When La4InAl (space group No. 12) is calculated with r²SCAN, the E_form is -0.37 eV/atom. We ran r²SCAN on Y3Mg3Pd2Ag (space group No. 189) and found that its E_form is -0.55 eV/atom. We ran r²SCAN on NiRuIr3 (space group No. 11) and found that its E_form is 0.05 eV/atom. We ran r²SCAN on LiScPtIn (space group No. 216) and found that its E_form is -0.88 eV/atom. When RbHgMnBr5 (space group C2/c) is calculated with r2SCAN+U+rVV10, the E_form is -1.14 eV/atom. We ran r2SCAN+rVV10 on Sr2PdPtBi4 (space group No. 38) and found that its E_form is -0.63 eV/atom. We ran r²SCAN on FeNi2Pt8 (space group No. 12) and found that its E_form is -0.15 eV/atom. We ran r²SCAN on Zr3Ru2Au (space group No. 123) and found that its E_form is -0.63 eV/atom. We ran r²SCAN on La2IrAuZn4 (space group Amm2) and found that its E_form is -0.55 eV/atom. We ran r2SCAN+rVV10 on InGaSe3 (space group No. 9) and found that its E_form is -0.68 eV/atom. When Cm2(CN2)NCl (space group No. 65) is calculated with r²SCAN, the E_form is -1.45 eV/atom. We ran r2SCAN+rVV10 on C22H15Cl2O6P (space group No. 1) and found that its E_form is -0.28 eV/atom. When Rb2K2BeAs2 (space group No. 166) is calculated with r2SCAN+rVV10, the E_form is -0.54 eV/atom. When Ba2GaSbO (space group No. 11) is calculated with r2SCAN+rVV10, the E_form is -1.65 eV/atom. We ran r²SCAN on Sr2Pt4AgZn3 (space group No. 115) and found that its E_form is -0.66 eV/atom. When Ga2TeSeS (space group No. 9) is calculated with r2SCAN+rVV10, the E_form is -0.58 eV/atom.